{"compound": "ZnS", "space_group": "P3m1", "method": "PBE", "unit-cell edge length a [Å]": 3.850, "c [Å]": 31.46, "density [g/cc]": 4.008, "average nearest-neighbor distance ⟨d_NN⟩ [Å]": 2.358, "minimum distance from Zn to its nearest neighbors [Å]": 2.357, "longest Zn–neighbour distance in the first coordination sphere [Å]": 2.362, "lab value": "ZnS (phase not stated): density 3980 kg/m³ (298 K)"}
{"compound": "Si3C2Ge", "space_group": "P3m1", "method": "SCAN", "N(E) within ~0.4 eV of E_F [states/eV per atom]": 0.174}